DFT results

Task: estimate the DFT (PBEsol) result for nickel(II) stannate (R3c, no. 161) (remark: not the ground state).
Answer: Hill-averaged shear modulus G$_H$ 80.57 GPa, Young's modulus (Voigt–Reuss–Hill average) 211.4 GPa, single-crystal elastic constant C11 310.2 GPa, single-crystal elastic constant C12 150.2 GPa, single-crystal elastic constant C13 137.2 GPa and single-crystal elastic constant C33 238.2 GPa